Relaxed structures from a DFT study of interstitial H near the interface of Al2O3 on Ge(001)

They can include metastable forms and reference structures, such as a clean host or a free molecule. Learned potentials proposed many of the starting structures, and made any amorphous part.

A periodic cell (Al52Ge96H5O90, charge -1), relaxed in HSE06:
243
Lattice="11.3521 0 0 0 11.3521 0 0.9681 0.4424 29.8057" pbc="T T T"
O 8.526 8.763 0.078
Ge 2.05 1.958 0.521
Ge 4.381 4.234 0.488
Ge 5.016 10.597 0.453
Ge 7.48 1.439 0.695
Ge 10.593 4.915 0.745
Ge 1.07 6.574 0.813
Ge 7.467 7.482 0.854
Ge 9.875 9.731 0.871
Ge 3.355 0.36 1.906
Ge 5.985 2.972 1.914
Ge 0.309 3.07 1.912
Ge 3.085 5.784 1.939
Ge 5.849 8.847 1.999
Ge 8.859 5.902 2.116
Ge 0.25 8.517 2.068
Ge 8.789 0.1 2.19
Ge 1.756 10.182 3.213
Ge 4.473 7.304 3.323
Ge 10.297 1.605 3.375
Ge 1.767 4.362 3.449
Ge 7.342 4.461 3.363
Ge 4.645 1.653 3.501
Ge 10.201 7.29 3.625
Ge 7.351 10.057 3.551
Ge 3.1 8.758 4.737
Ge 0.379 0.207 4.773
Ge 8.824 3.039 4.757
Ge 5.951 5.925 4.769
Ge 6.003 0.202 4.905
Ge 3.18 3.024 4.894
Ge 0.337 5.813 4.86
Ge 8.796 8.719 4.975
Ge 7.444 1.648 6.249
Ge 10.232 4.43 6.234
Ge 4.573 4.516 6.241
Ge 1.719 7.336 6.206
Ge 4.529 10.133 6.224
Ge 10.27 10.192 6.249
Ge 1.75 1.608 6.271
Ge 7.36 7.28 6.293
Ge 6.013 3.089 7.628
Ge 8.832 5.865 7.649
Ge 3.158 5.955 7.636
Ge 0.315 8.74 7.643
Ge 3.172 0.208 7.671
Ge 8.854 0.251 7.68
Ge 0.314 3.055 7.658
Ge 5.953 8.749 7.658
Ge 1.741 4.532 9.049
Ge 4.61 1.662 9.055
Ge 10.259 1.669 9.094
Ge 7.408 4.491 9.07
Ge 10.254 7.302 9.057
Ge 4.552 7.359 9.086
Ge 1.733 10.164 9.052
Ge 7.386 10.174 9.071
Ge 3.189 3.113 10.431
Ge 8.815 8.72 10.439
Ge 0.355 0.254 10.453
Ge 6.005 0.269 10.53
Ge 8.818 3.092 10.479
Ge 0.35 5.945 10.521
Ge 5.998 5.942 10.454
Ge 3.139 8.785 10.484
Ge 1.774 1.709 11.838
Ge 10.245 10.175 11.775
Ge 10.273 4.468 11.881
Ge 4.585 4.556 11.865
Ge 7.379 7.346 11.906
Ge 4.513 10.215 11.92
Ge 7.459 1.688 11.951
Ge 1.769 7.411 11.96
Ge 9.034 0.307 13.261
Ge 11.598 2.95 13.285
Ge 5.993 3.154 13.299
Ge 8.879 5.922 13.281
Ge 3.24 5.992 13.327
Ge 5.946 8.794 13.3
Ge 11.691 8.938 13.303
Ge 3.081 0.295 13.354
Ge 1.68 4.512 14.51
Ge 7.447 10.3 14.527
Ge 10.236 7.48 14.626
Ge 4.56 1.731 14.693
Ge 7.534 4.447 14.772
Ge 1.192 10.808 14.768
Ge 10.608 1.326 14.943
Ge 4.537 7.491 14.85
Ge 6.358 0.611 15.879
Ge 11.523 5.867 15.861
Ge 6.38 6.273 15.928
Ge 3.111 3.244 15.983
Ge 8.639 8.777 15.984
Ge 2.282 8.276 16.062
Ge 7.779 2.588 16.495
O 7.609 7.432 16.597
O 4.064 4.492 16.748
H 10.649 4.985 16.773
O 1.04 6.92 17.106
O 2.166 2.431 17.245
H 5.902 11.492 17.247
Ge 2.041 10.925 17.343
O 9.214 9.564 17.467
O 6.388 3.235 17.596
O 3.046 9.178 17.56
O 6.032 5.996 17.719
H 10.939 9.932 17.704
O 6.104 9.15 17.991
O 8.655 2.284 18.07
Al 5.184 4.474 18.054
O 11.82 10.01 18.147
Al 6.526 7.511 18.537
Al 4.49 9.093 18.616
Al 1.618 3.09 18.719
O 1.798 4.901 18.807
Al 0.877 6.413 18.77
Al 6.966 2.297 19.056
Al 8.597 9.31 19.094
O 5.747 1.103 19.177
O 11.281 2.925 19.156
O 10.588 5.933 19.416
O 8.075 7.615 19.388
Al 9.742 2.063 19.624
O 4.92 7.659 19.563
O 4.493 4.538 19.66
O 1.327 7.729 19.836
Al 11.829 9.253 19.783
O 4.329 10.303 19.904
O 10.123 8.911 19.977
O 7.681 10.435 20.064
Al 5.99 11.083 20.124
O 6.886 3.651 20.193
O 8.09 1.592 20.282
O 2.49 2.891 20.26
Al 11.005 4.382 20.265
Al 2.817 4.744 20.331
Al 9.662 7.193 20.405
O 10.223 0.524 20.612
O 9.617 3.53 20.831
O 1.348 10.484 20.803
Al 5.597 4.324 21.141
O 1.034 4.883 21.229
O 3.08 6.29 21.2
Al 3.108 10.384 21.171
Al 4.516 7.395 21.279
Al 8.432 11.538 21.399
Al 8.057 3.039 21.5
O 5.648 6.022 21.607
O 11.019 7.18 21.749
Al 11.575 11.666 21.69
Al 1.373 6.589 21.759
Al 2.681 2.296 21.916
O 8.661 6.812 21.867
O 6.197 11.346 21.924
O 3.476 8.866 22.028
O 3.422 0.57 22.051
O 4.447 3.31 22.057
O 6.175 8.355 22.171
O 0.928 1.779 22.325
Al 6.99 6.804 22.37
O 7.186 4.178 22.534
O 8.52 1.599 22.561
O 8.44 10.224 22.718
Al 4.906 0.499 23.053
Al 9.943 6.985 23.106
Al 6.707 9.731 23.132
O 11.224 10.783 23.186
O 2.529 3.125 23.536
O 1.588 6.681 23.471
Al 4.248 3.404 23.825
Al 3.808 8.962 23.787
O 5.071 10.282 23.867
Al 9.706 10.162 24.014
Al 0.836 2.604 24.063
O 7.317 6.369 24.055
Al 8.783 1.775 24.244
Al 7.06 4.497 24.238
O 9.936 8.364 24.203
O 4.845 1.767 24.268
O 10.316 5.699 24.276
O 10.242 2.799 24.409
O 4.386 7.503 24.422
O 5.237 4.696 24.595
O 2.555 9.95 24.639
Al 1.007 10.828 24.586
O 7.334 2.675 24.704
Al 12.094 5.869 24.662
O 7.099 9.054 24.874
O 9.001 11.523 24.995
O 1.265 1.152 25.06
O 0.827 4.178 25.153
Al 9.899 4.303 25.4
Al 7.614 7.419 25.434
Al 4.885 6.278 25.488
O 11.177 9.978 25.596
O 8.128 4.634 25.764
Al 5.175 1.422 26.033
Al 10.695 8.172 25.958
O 12.018 6.917 26.1
O 6.565 11.674 26.183
Al 6.407 9.929 26.307
O 3.704 0.54 26.414
Al 7.29 3.16 26.44
Al 3.231 10.102 26.363
O 6.309 6.848 26.522
O 9.022 7.587 26.457
O 2.739 3.056 26.642
Al 2.108 1.394 26.742
Al 8.39 11.63 26.743
O 3.749 5.83 26.758
O 5.623 2.904 26.863
Al 0.89 3.785 26.939
O 2.749 8.456 26.946
O 8.476 2.07 27.042
O 10.435 3.968 27.043
O 4.857 9.568 26.971
O 1.689 10.923 27.216
Al 2.125 6.785 27.261
O 7.91 9.921 27.34
Al 11.264 10.5 27.446
O 11.938 2.114 27.488
Al 3.423 4.299 27.625
O 9.995 11.679 27.559
O 10.715 8.832 27.672
Al 10.145 2.207 27.793
O 1.738 5.038 27.853
Al 8.98 8.636 27.978
Al 6.384 6.805 28.323
Al 3.857 8.574 28.428
O 6.254 5.168 28.898
O 7.982 7.46 28.943
H 5.521 10.538 28.917
O 2.607 1.336 29
O 2.515 7.297 28.958
Al 2.132 11.02 28.989
O 5.217 7.759 29.088
H 10.978 5.097 29.175
O 11.769 10.765 29.287
O 3.94 3.764 29.368
O 3.28 9.888 29.436
O 9.658 2.554 29.461
O 7.308 0.767 29.7

A periodic cell (Al52Ge96H5O90, charge -1), relaxed in HSE06:
243
Lattice="11.3521 0 0 0 11.3521 0 0.9681 0.4424 29.8057" pbc="T T T"
O 8.515 8.763 0.082
Ge 2.05 1.963 0.527
Ge 4.378 4.239 0.486
Ge 5.005 10.575 0.456
Ge 7.467 1.427 0.698
Ge 10.586 4.889 0.746
Ge 1.062 6.555 0.815
Ge 7.458 7.469 0.834
Ge 9.867 9.724 0.87
Ge 3.34 0.331 1.907
Ge 0.296 3.047 1.927
Ge 5.967 2.95 1.914
Ge 3.069 5.757 1.952
Ge 5.833 8.814 2.002
Ge 8.84 5.874 2.106
Ge 0.233 8.491 2.068
Ge 8.769 0.078 2.195
Ge 1.747 10.134 3.22
Ge 4.46 7.266 3.336
Ge 10.28 1.567 3.389
Ge 7.33 4.424 3.367
Ge 4.633 1.617 3.503
Ge 1.756 4.327 3.463
Ge 10.186 7.252 3.622
Ge 7.337 10.021 3.554
Ge 0.358 0.146 4.772
Ge 8.797 2.991 4.778
Ge 5.929 5.869 4.778
Ge 3.077 8.699 4.763
Ge 5.982 0.155 4.913
Ge 3.161 2.972 4.902
Ge 0.315 5.768 4.869
Ge 8.774 8.668 4.976
Ge 10.216 4.375 6.245
Ge 1.697 7.262 6.244
Ge 4.515 10.073 6.235
Ge 1.732 1.535 6.265
Ge 7.417 1.588 6.28
Ge 4.555 4.452 6.259
Ge 7.344 7.218 6.291
Ge 10.253 10.126 6.257
Ge 3.138 0.131 7.676
Ge 8.84 0.175 7.697
Ge 0.291 2.966 7.651
Ge 5.97 3.016 7.669
Ge 8.802 5.798 7.656
Ge 3.132 5.859 7.676
Ge 0.274 8.664 7.672
Ge 5.939 8.675 7.662
Ge 4.553 1.566 9.088
Ge 10.247 1.594 9.111
Ge 1.714 4.39 9.075
Ge 7.395 4.415 9.086
Ge 10.205 7.219 9.094
Ge 4.546 7.279 9.092
Ge 1.704 10.087 9.066
Ge 7.38 10.084 9.083
Ge 5.993 0.179 10.518
Ge 11.682 0.17 10.484
Ge 3.111 2.954 10.521
Ge 8.799 3.002 10.496
Ge 11.649 5.796 10.507
Ge 5.988 5.864 10.469
Ge 8.771 8.634 10.508
Ge 3.121 8.7 10.475
Ge 4.589 4.418 11.834
Ge 10.23 10.102 11.818
Ge 7.425 1.599 11.948
Ge 10.217 4.372 11.938
Ge 1.733 7.265 11.87
Ge 4.506 10.131 11.899
Ge 1.703 1.534 12.009
Ge 7.346 7.234 11.989
Ge 3.168 5.817 13.221
Ge 11.677 8.741 13.217
Ge 5.992 3.068 13.312
Ge 5.848 8.696 13.331
Ge 8.9 11.506 13.291
Ge 11.506 2.856 13.411
Ge 8.806 5.774 13.373
Ge 3.155 11.48 13.455
Ge 1.694 4.389 14.527
Ge 10.216 7.394 14.601
Ge 7.297 10.215 14.591
Ge 4.615 1.667 14.763
Ge 4.505 7.175 14.782
Ge 1.583 10.09 14.836
Ge 7.507 4.262 14.889
Ge 10.318 1.282 15.009
Ge 11.729 5.964 15.806
Ge 8.595 8.695 15.922
Ge 6.469 0.688 15.972
Ge 3.247 3.278 16.006
Ge 6.373 6.117 15.998
Ge 2.762 8.34 16.125
Ge 8.387 2.289 16.2
O 7.626 7.308 16.468
Ge 0.798 0.299 16.675
O 4.079 4.66 16.686
O 1.443 7.096 16.865
H 11.005 5.252 16.972
O 2.408 2.526 17.353
O 9.091 9.51 17.412
H 6.064 11.597 17.37
O 3.499 9.118 17.485
O 6.233 3.236 17.556
H 10.485 9.996 17.641
O 6.027 5.994 17.781
O 11.409 10.324 17.927
O 8.737 2.36 17.981
Al 5.144 4.459 18.071
O 6.446 9.106 18.225
Al 0.995 6.646 18.607
Al 1.682 3.219 18.717
Al 6.543 7.38 18.734
Al 4.726 9.17 18.672
O 1.817 5.063 18.789
Al 6.971 2.416 18.92
Al 8.33 9.311 19.017
O 11.329 3.066 19.065
O 5.765 1.217 19.239
O 10.721 6.124 19.346
O 8.124 7.541 19.442
O 1.321 8.102 19.44
Al 11.721 9.535 19.537
Al 9.79 2.19 19.552
O 4.981 7.7 19.627
O 4.468 4.655 19.686
O 10.048 9.055 19.889
O 4.427 10.369 19.929
O 6.898 3.754 20.136
O 7.68 10.543 20.099
O 8.144 1.709 20.188
Al 11.055 4.541 20.162
Al 6.018 11.242 20.221
O 2.495 3.024 20.274
Al 2.805 4.88 20.329
Al 9.751 7.343 20.372
O 10.284 0.65 20.569
O 9.653 3.681 20.721
O 1.353 10.641 20.667
Al 5.616 4.39 21.125
Al 3.1 10.454 21.099
O 1.042 4.944 21.243
O 3.028 6.455 21.177
Al 4.532 7.493 21.335
Al 8.545 11.642 21.319
Al 8.098 3.147 21.405
O 5.653 6.093 21.635
Al 11.624 0.404 21.656
O 11.127 7.303 21.739
Al 2.7 2.387 21.91
Al 1.391 6.569 21.897
O 8.744 6.916 21.864
O 3.412 0.633 22.032
O 3.481 8.969 22.029
O 6.189 11.43 22.004
O 4.48 3.368 22.064
O 6.206 8.43 22.168
O 0.953 1.864 22.328
Al 7.048 6.877 22.34
O 8.575 1.706 22.482
O 7.238 4.262 22.488
O 8.479 10.327 22.682
Al 4.865 0.552 23.084
Al 10.013 7.069 23.089
Al 6.731 9.84 23.103
O 11.262 10.856 23.154
O 2.54 3.218 23.535
O 1.65 6.671 23.574
Al 4.263 3.467 23.824
Al 3.816 9.041 23.788
O 5.072 10.342 23.903
O 7.337 6.433 24.03
Al 9.73 10.242 23.976
Al 0.851 2.665 24.058
Al 8.788 1.844 24.177
Al 7.082 4.564 24.195
O 9.98 8.442 24.186
O 4.81 1.825 24.289
O 10.338 5.766 24.273
O 10.248 2.859 24.392
O 4.385 7.562 24.395
O 5.258 4.759 24.578
Al 1.017 10.895 24.573
O 7.334 2.729 24.656
Al 12.087 5.903 24.735
O 2.554 10.002 24.652
O 7.116 9.125 24.849
O 9.005 11.601 24.96
O 1.277 1.214 25.063
O 0.818 4.212 25.186
Al 9.904 4.348 25.394
Al 7.608 7.485 25.407
Al 4.88 6.333 25.465
O 11.182 10.054 25.586
O 8.135 4.68 25.736
Al 10.691 8.243 25.948
Al 5.156 1.473 26.041
O 12.001 6.974 26.143
O 6.556 11.734 26.168
Al 6.396 9.986 26.276
O 3.698 0.58 26.439
Al 7.282 3.207 26.395
O 9.018 7.646 26.429
Al 3.228 10.143 26.372
O 6.306 6.9 26.501
O 2.731 3.09 26.662
O 3.747 5.871 26.744
Al 8.382 11.689 26.707
Al 2.099 1.431 26.757
O 5.617 2.966 26.845
O 8.455 2.124 27.036
Al 0.885 3.816 26.965
O 2.749 8.497 26.962
O 4.859 9.61 26.97
O 10.424 4.008 27.05
O 1.679 10.961 27.225
Al 2.126 6.826 27.274
O 7.899 9.977 27.318
Al 11.25 10.561 27.434
O 11.925 2.148 27.508
O 9.977 11.732 27.546
Al 3.432 4.337 27.62
O 10.693 8.9 27.66
Al 10.123 2.25 27.791
O 1.744 5.078 27.862
Al 8.959 8.683 27.953
Al 6.37 6.836 28.303
Al 3.855 8.611 28.439
O 6.236 5.202 28.898
O 7.973 7.487 28.916
H 5.53 10.516 28.914
O 2.596 1.356 29.005
O 2.516 7.325 28.972
Al 2.114 11.042 28.995
O 5.214 7.79 29.088
H 10.972 5.056 29.178
O 11.751 10.795 29.296
O 3.936 3.775 29.373
O 9.637 2.564 29.47
O 3.269 9.918 29.451
O 7.295 0.75 29.713

A periodic cell (Al52Ge96H5O90, net moment 1 μB), relaxed in HSE06:
243
Lattice="11.3521 0 0 0 11.3521 0 0.9681 0.4424 29.8057" pbc="T T T"
O 8.518 8.759 0.084
Ge 2.051 1.961 0.524
Ge 4.38 4.236 0.482
Ge 5.005 10.572 0.452
Ge 7.469 1.424 0.697
Ge 10.586 4.884 0.742
Ge 1.063 6.551 0.814
Ge 7.459 7.466 0.83
Ge 9.87 9.722 0.868
Ge 3.341 0.328 1.903
Ge 5.967 2.947 1.912
Ge 0.297 3.044 1.924
Ge 3.071 5.753 1.95
Ge 5.833 8.809 1.996
Ge 8.841 5.87 2.102
Ge 0.235 8.488 2.066
Ge 8.77 0.073 2.195
Ge 1.75 10.131 3.217
Ge 4.463 7.262 3.333
Ge 10.283 1.564 3.386
Ge 7.332 4.42 3.365
Ge 4.634 1.612 3.5
Ge 1.757 4.323 3.46
Ge 10.187 7.248 3.618
Ge 7.336 10.015 3.55
Ge 0.36 0.142 4.771
Ge 8.799 2.987 4.775
Ge 5.93 5.865 4.776
Ge 3.08 8.695 4.759
Ge 5.982 0.15 4.909
Ge 3.161 2.966 4.899
Ge 0.316 5.764 4.864
Ge 8.775 8.663 4.972
Ge 10.218 4.372 6.242
Ge 1.699 7.257 6.238
Ge 4.518 10.067 6.233
Ge 1.735 1.532 6.265
Ge 7.418 1.583 6.274
Ge 4.556 4.445 6.254
Ge 7.346 7.213 6.29
Ge 10.254 10.121 6.252
Ge 0.29 2.962 7.649
Ge 3.142 0.123 7.674
Ge 8.841 0.17 7.69
Ge 5.971 3.01 7.663
Ge 8.805 5.793 7.656
Ge 3.134 5.853 7.669
Ge 0.275 8.658 7.666
Ge 5.942 8.669 7.66
Ge 4.558 1.56 9.086
Ge 10.244 1.59 9.107
Ge 1.716 4.387 9.07
Ge 7.395 4.407 9.082
Ge 10.208 7.217 9.092
Ge 4.548 7.269 9.087
Ge 1.705 10.078 9.06
Ge 7.384 10.08 9.079
Ge 6.001 0.173 10.518
Ge 11.683 0.164 10.473
Ge 3.112 2.949 10.513
Ge 8.795 2.994 10.496
Ge 11.652 5.793 10.503
Ge 5.99 5.854 10.465
Ge 8.772 8.63 10.506
Ge 3.121 8.688 10.467
Ge 4.59 4.405 11.828
Ge 10.235 10.104 11.814
Ge 10.215 4.37 11.928
Ge 1.742 7.255 11.871
Ge 4.513 10.114 11.885
Ge 1.7 1.524 11.996
Ge 7.423 1.598 11.961
Ge 7.348 7.226 11.981
Ge 3.175 5.8 13.221
Ge 11.657 8.718 13.209
Ge 5.973 3.057 13.324
Ge 5.853 8.686 13.324
Ge 8.895 11.483 13.298
Ge 11.526 2.871 13.393
Ge 8.815 5.777 13.364
Ge 3.179 11.488 13.428
Ge 1.708 4.375 14.536
Ge 10.221 7.381 14.618
Ge 7.296 10.196 14.598
Ge 4.606 1.641 14.783
Ge 4.519 7.159 14.772
Ge 1.687 10.007 14.785
Ge 7.489 4.287 14.864
Ge 10.198 1.431 14.997
Ge 11.741 5.948 15.808
Ge 8.602 8.69 15.931
Ge 6.451 0.646 15.988
Ge 3.176 3.183 16.039
Ge 6.386 6.128 16.001
Ge 2.805 8.292 16.15
Ge 8.254 2.36 16.27
Ge 0.613 11.545 16.413
O 7.649 7.294 16.482
O 4.006 4.515 16.795
O 1.474 7.076 16.849
H 11.019 5.255 16.984
O 2.193 2.399 17.294
O 9.098 9.54 17.407
H 6.046 11.576 17.392
O 6.316 3.247 17.547
O 3.525 9.126 17.478
H 10.415 10.086 17.623
O 6.004 5.99 17.771
O 11.362 10.456 17.869
O 8.739 2.35 18.009
Al 5.173 4.428 18.094
O 6.461 9.094 18.215
Al 1.001 6.643 18.605
Al 1.654 3.201 18.71
Al 6.545 7.367 18.744
Al 4.745 9.175 18.677
O 1.815 5.048 18.773
Al 6.989 2.414 18.951
Al 8.32 9.316 19.017
O 11.31 3.064 19.085
O 5.765 1.224 19.217
O 1.304 8.159 19.331
O 10.735 6.126 19.352
O 8.136 7.542 19.431
Al 11.717 9.587 19.491
Al 9.788 2.186 19.589
O 4.987 7.703 19.626
O 4.488 4.648 19.697
O 10.057 9.072 19.856
O 4.434 10.379 19.924
O 6.899 3.761 20.14
O 7.673 10.549 20.097
O 8.135 1.707 20.213
O 2.506 3.006 20.243
Al 11.048 4.54 20.179
Al 6.016 11.262 20.227
Al 2.815 4.868 20.312
Al 9.768 7.357 20.369
O 10.276 0.642 20.574
O 1.353 10.66 20.638
O 9.644 3.685 20.744
O 3.015 6.464 21.141
Al 3.1 10.463 21.092
Al 5.628 4.397 21.154
O 1.055 4.921 21.24
Al 4.526 7.499 21.335
Al 8.532 11.637 21.343
Al 8.092 3.146 21.428
O 5.656 6.108 21.636
Al 11.623 0.405 21.658
O 11.145 7.296 21.733
Al 2.695 2.393 21.902
Al 1.399 6.539 21.913
O 8.751 6.933 21.856
O 3.413 0.639 22.024
O 3.476 8.974 22.019
O 6.198 11.457 22.002
O 4.463 3.379 22.063
O 6.209 8.448 22.16
O 0.948 1.87 22.317
Al 7.051 6.9 22.34
O 8.58 1.708 22.497
O 7.202 4.252 22.491
O 8.479 10.326 22.689
Al 4.865 0.564 23.082
Al 10.019 7.071 23.086
Al 6.731 9.844 23.116
O 11.268 10.854 23.151
O 2.529 3.22 23.531
O 1.674 6.643 23.581
Al 4.251 3.473 23.829
Al 3.816 9.049 23.782
O 5.072 10.35 23.89
O 7.345 6.435 24.022
Al 9.736 10.243 23.986
Al 0.845 2.667 24.061
Al 8.788 1.846 24.194
Al 7.073 4.569 24.202
O 9.988 8.443 24.182
O 4.806 1.833 24.289
O 10.344 5.766 24.266
O 10.247 2.862 24.396
O 4.39 7.568 24.38
O 5.251 4.766 24.577
Al 1.02 10.895 24.575
O 7.333 2.736 24.661
Al 12.09 5.899 24.743
O 2.555 10.001 24.651
O 7.112 9.126 24.851
O 9.004 11.6 24.965
O 1.276 1.215 25.059
O 12.167 4.21 25.192
Al 9.904 4.352 25.399
Al 7.607 7.484 25.407
Al 4.872 6.341 25.462
O 11.177 10.058 25.583
O 8.133 4.687 25.737
Al 10.692 8.244 25.948
Al 5.154 1.477 26.043
O 12.002 6.976 26.143
O 6.554 11.736 26.169
Al 6.397 9.988 26.283
O 3.697 0.58 26.436
Al 7.281 3.213 26.401
O 9.018 7.649 26.425
Al 3.228 10.143 26.373
O 6.302 6.902 26.497
O 2.732 3.09 26.658
O 3.744 5.874 26.741
Al 8.38 11.691 26.713
Al 2.099 1.432 26.753
O 5.614 2.972 26.846
O 8.455 2.128 27.036
Al 0.885 3.816 26.97
O 2.75 8.497 26.964
O 4.859 9.61 26.971
O 10.424 4.01 27.056
O 1.678 10.961 27.222
Al 2.127 6.826 27.276
O 7.898 9.978 27.322
Al 11.248 10.564 27.435
O 11.925 2.148 27.507
Al 3.437 4.336 27.616
O 9.975 11.734 27.55
O 10.693 8.902 27.658
Al 10.123 2.251 27.794
O 1.748 5.077 27.865
Al 8.96 8.683 27.951
Al 6.369 6.836 28.301
Al 3.856 8.612 28.441
O 6.236 5.202 28.895
O 7.975 7.485 28.913
H 5.528 10.516 28.909
O 2.597 1.355 29.003
O 2.517 7.326 28.974
Al 2.115 11.042 28.992
O 5.216 7.79 29.09
H 10.97 5.05 29.176
O 11.751 10.795 29.297
O 3.939 3.773 29.374
O 9.639 2.564 29.474
O 3.269 9.919 29.455
O 7.296 0.748 29.714
